First-principles data

Task: estimate the rev-vdW-DF2 result for Sc(cyclo[CCHCHCHCH])Cp adsorbed on Sc/Si-terminated ScSi(010) (axes c < a < b) (remark: the program warned about an electronic state).
Answer: shortest bond from adsorbate Sc to surface Si 2.80 Å, shortest bond from adsorbate Sc to surface Sc 3.43 Å, shortest bond from adsorbate C to surface Sc 2.32 Å, shortest bond from adsorbate H to surface Sc 2.23 Å, longest Sc-C bond length within the adsorbate 2.52 Å and longest C-C bond length within the adsorbate 1.47 Å